r2SCAN+rVV10 gives a short-circuited IrAl(110)/ZrO2(001)/IrAl(110) capacitor with a ferroelectric Pca2_1 film (8 cation planes thick, CsCl-type IrAl strained to fit the film, abrupt single-domain model, polarization counted from cubic fluorite, polarized from bottom to top, with one O moved from the film's outermost layer into the electrode at the top interface, one per 80 Å², neutral cell) (remark: not checked against measurements) a ΔNe (Bader, defect to bottom electrode's own atoms) of 0.08, a Bader electron transfer from the defect to the top electrode atoms of -0.65, a net Bader charge of the moved O of -1.39 e and a depth of the relocated O measured from the electrode's first metal plane into the electrode of 1.49 angstrom.